First-principles data

Q: What does r2SCAN+rVV10 give for Hf0.5Zr0.5O2 with the monoclinic P21/c crystal structure (εxx = εyy = -3% referred to the polar phase's (011) plane, this phase's own lowest-energy orientation, one SQS realization, Hf16Zr16O64)?
A: The mean bond length of Hf is 2.124 Å.